First-principles data

According to optB88-vdW, intermetallic La2OsRu2Ni [C2/m, #12] has a volume of 18.6 Å³/atom.